DFT results

According to r2SCAN, the 10 O atoms (those within 4 Å of the defect) at an O vacancy (charge +2; the missing O was bonded to 4 In; nearest metals In at 2.2 Å, In at 2.4 Å, In at 2.4 Å, In at 2.4 Å and Zn at 3.6 Å) in amorphous In-Ga-Zn oxide (In:Ga:Zn = 5:1:3) (remark: not checked against measurements; a learned potential made the glass; without the cell's charged background, about 0.2 eV higher per unit of positive charge) has a mean O 1s binding energy shift in the initial-state approximation, relative to the same atoms without the defect of 0.36 eV. According to LAK on r2SCAN geometries, an O atom (neighbours Ga at 1.85 Å (which has 4 O), Ga at 1.86 Å (4 O), Zn at 1.99 Å (4 O); 2.59 Å from the defect) at an O vacancy (charge +1; the missing O was bonded to 2 In and 2 Zn; nearest metals Zn at 1.9 Å, Zn at 2.0 Å, In at 2.4 Å, In at 2.5 Å and Ga at 3.3 Å) in amorphous indium gallium zinc oxide with an atomic ratio of In:Ga:Zn = 2:1:1 (remark: a learned potential made the glass; it may ionize in a larger cell; this form is never the stable one in HSE06) has a s-orbital spin population in the atom's PAW sphere of 0.003 electrons and a p-projected spin density integrated over the atomic PAW sphere of 0.025 electrons.